First-principles data

platinum interstitial in amorphous InGaZnO4, q = +2, mean over supercells by r2SCAN meta-GGA (remark: a learned potential made the glass) => Bader charge of Pt at the migration saddle point 0.76 e, M_tot (migration transition state) 0.0 μB, nearest-neighbor distance of Pt at the transition state of migration 1.93 Å, deformation energy of the glass at the diffusion transition state 4.76 eV
bare Pt(111), surface Pt atom (bonded to 9 Pt, and to O of the adsorbate; 0.1 Å above the adsorbate-free surface's top heavy atom; one of 3 alike) beside reacted N2O (split into N2 (on Pt) and O (on Pt)), coverage 0.94 per nm² by r²SCAN on r²SCAN+rVV10 geometries (remark: other products may be lower) => ground-state QTAIM charge of Pt 0.19 e, Bader charge on core-ionised Pt, counting the hole's positive charge 0.20 e